Computed values

We ran DFT (r2SCAN) on the (110) facet of monoclinic Ni2Co (C2/c, no. 15) (10.6 Å film) and found that its mean distance to the nearest neighbour is 2.400 Å, its distance between the film's outermost nuclei is 9.802 Å and its shortest distance between two atoms is 2.353 Å. When P replacing O (site 1 of 3) in monoclinic bismuth orthoborate (P21/c, no. 14) (1 in 24) is calculated with DFT-PBEsol, the net spin moment of the cell is 1 μB and the largest spin moment on one atom is 0.226 μB. We ran DFT (LDA) on the (10-10) facet of hexagonal Ga3Pd2Ca3Ge (P-62m, no. 189) (12.6 Å film) and found that its work function is 2.56 eV. When Bi replacing Hg in rhombohedral HgSrO2 (R-3m, no. 166) (1 in 7) is calculated with DFT (r2SCAN), the net spin moment of the cell is 1 μB and the largest spin moment on one atom is 0.271 μB. We ran hybrid DFT (HSE06) on the (100) facet of orthorhombic NiY2BaO5 (Immm, no. 71) (5.6 Å film) (remark: not the ground state; doubtful: two programs disagree under PBEsol) and found that its largest spin moment on one atom is 1.706 μB. We ran PET-OMat-S+D3(BJ) (machine-learned potential) on Hf4Te3SH4Br4 (R3m) and found that its volume is 19.5 Å³/atom. When the (110) surface of RhNi3Al4 (P4/mmm) (6.1 Å film) is calculated with DFT (r2SCAN), the surface energy is 1.81 J/m2. We ran SG4 on the (101) surface of Y5CuGa4 (P4/mmm) (13.7 Å film) and found that its density of states within about 0.2 eV of the Fermi level is 0.719 states/eV per atom. When Hf replacing Al (6-fold site) in trigonal Al3Pt2 (P-3m1, no. 164) (1 in 18) is calculated with hybrid DFT (HSE06), the density of states within about 0.4 eV of the Fermi level is 0.186 states/eV per atom. We ran DFT (r2SCAN) on the (11-20) facet of rhombohedral OsCoF6 (R-3, no. 148) (7.8 Å film) and found that its mean distance to the nearest neighbour is 1.897 Å, its distance between the film's outermost nuclei is 7.768 Å and its shortest distance between two atoms is 1.799 Å. We ran DFT-PBEsol on the (010) facet of monoclinic GaIn2BiS6 (P21/m, no. 11) (7.6 Å film) and found that its calculated band gap is 1.97 eV. When HfAuCuZn (F-43m) is calculated with DFT-PBEsol (remark: without LO-TO splitting), the top optical phonon is 155 cm-1.